gaseous PO2(OH), name: hydroxodioxophosphorus; PBE0-D3(BJ)//ωB97X-D3(BJ) (remark: not checked against measurements); vertical ionization energy 12.27 eV; adiabatic ionization energy 11.82 eV; vertical electron affinity 0.37 eV; adiabatic electron affinity 1.42 eV; anion vertical detachment energy 2.73 eV
gaseous MoO2(NEt2), name: (diethylamido)dioxomolybdenum; PBE0-D3(BJ)//ωB97X-D3(BJ) (remark: not checked against measurements); vertical ionization energy 8.15 eV; adiabatic ionization energy 7.79 eV; vertical electron affinity 1.23 eV; adiabatic electron affinity 1.40 eV; anion vertical detachment energy 1.46 eV